Calculated properties

According to r²SCAN, PbB2ZrS6 in R-3, no. 148 has an average volume per atom of 22 Å3/atom.
According to r²SCAN, Ca2Cu2Ge2C in C2/m has an average volume per atom of 17 Å3/atom.
At the HSE level, CaZnGe in F-43m, no. 216 shows an average volume per atom of 22 Å3/atom.
At the HSE level, Ac2YTl3Te6 in C2/m, no. 12 (+1% (010) biaxial strain) shows an average volume per atom of 39 Å3/atom.